HISS run on near-interfacial silicon vacancy in a SiO₂/Si₀.₅Ge₀.₅ heterostructure ((001) orientation, Si₀.₅Ge₀.₅ strained in plane to match silicon), z = 2.2 Å into Si₀.₅Ge₀.₅, with z = 0 at interface 1, site surrounded by 2 Ge and 2 Si nearest neighbours (remark: one site in one model; shallow levels aren't counted) finished: stable charge state at the VBM of Si₀.₅Ge₀.₅ = 0.00 e, q (EF at Si₀.₅Ge₀.₅ CBM) = -2 e